Calculated properties

[HSE06-D3(BJ)//r2SCAN+rVV10] α-AlF3(01-12) + 1 AlF3, ligand transfer F* + HCOOH → HCOO* + HF, which hands HCOO to the added Al atom (originally bonded to 5 F), in-plane supercell area: 1.92 nm2 (remark: not checked against measurements): reactant adsorption energy before reaction (negative means binding) = -2.01 eV, reaction energy before product desorption, relative to the separated reactants = -0.90 eV, reaction energy ΔE = E(separated products) − E(separated reactants), lowest-energy surface structure found = -0.24 eV
[HSE06-D3(BJ)//r2SCAN+rVV10 with a ωB97M-V cluster correction] low-quartz SiO2 (0001) surface capped with F at 9.7 atoms per nm², etch step (*O)2SiF2 + CH3F(g) → (*O)SiF3 + *OCH3 (CH3F breaking the Si-O back bond), lateral cell size: 1.44 nm² (remark: not checked against measurements): E_ads of the reactant (negative if bound) = -0.20 eV, reaction energy ΔEr (product relative to isolated reactants) = 0.48 eV
[HSE06-D3(BJ)//r2SCAN+rVV10] Si(111):Cl (1 Cl per top Si), etch step (*Si)3SiCl + MeOH(g) → (*Si)3Si(OCH3) + HCl(g) (MeOH replacing Cl), lateral cell size: 1.15 nm² (remark: not checked against measurements): E_ads of the reactant (negative if bound) = -0.19 eV, reaction energy from separated reactants to separated products = 0.13 eV, energy of the adsorbed products relative to the separated reactants = -0.04 eV, E_des of the gaseous product = 0.18 eV
[r2SCAN+rVV10] Si0.5Ge0.5(100)-(2×1), with one H on each dimer atom, etch step (*Ge)2(*SiH)GeH + HF(g) → (*Ge)2GeHF + *SiH2 (HF breaking the Ge-Si dimer bond), 1.22 nm² cell (remark: not checked against measurements; one random arrangement of the alloy): reactant adsorption energy before reaction (negative means binding) = -0.17 eV, ΔE from the separated reactants to the product = -0.50 eV
[ωB97M-V//r2SCAN+rVV10 with a CCSD(T) cluster correction] β-Si3N4(0001), surface coverage 6.0 NH2 nm⁻² and 6.0 NH nm⁻², reaction N-SiH(NMe2)2* + NH3 → N-SiH(NH2)(NMe2)* + HNMe2 (co-reactant's ligand exchange; following N-H* + SiH(NMe2)3 → N-SiH(NMe2)2* + HNMe2; the grafted Si is bonded to one NH of the surface), 1.50 nm² simulation cell (remark: not checked against measurements): reactant adsorption energy (negative if bound) = -0.38 eV, reaction energy from separated reactants to separated products = 0.19 eV, reaction energy ΔE, separated reactants → adsorbed products (before desorption) = -0.17 eV, desorption energy of the volatile product = 0.36 eV
[rev-vdW-DF2//r2SCAN+rVV10] Cl-covered Ge(111), reaction H(g) + Cl* → HCl(g) (abstraction by a radical) at a surface Ge atom, 1.25 nm² cell (remark: not checked against measurements): reactant adsorption energy (negative if bound) = -0.04 eV, reaction energy from separated reactants to separated products = -1.13 eV, reaction energy ΔE, separated reactants → adsorbed products (before desorption) = -1.27 eV, desorption energy of the volatile product = 0.14 eV
[RPBE//r2SCAN+rVV10] a-HfO2 with an areal fluorine density of 6.7×10¹⁴ cm⁻², ligand transfer F* + Al(CH3)3 → CH3* + AlF(CH3)2, which hands CH3 to a top Hf atom (originally bonded to 5 F and 1 O), in-plane supercell area: 1.19 nm2 (remark: not checked against measurements; one patch of a glass that a learned potential made; the surface is metastable, as it has a lower form): reactant adsorption energy before reaction (negative means binding) = -0.30 eV, reaction energy from the separated reactants to the separated products = 0.27 eV, reaction energy before product desorption, relative to the separated reactants = -0.48 eV, energy to desorb the gaseous product = 0.75 eV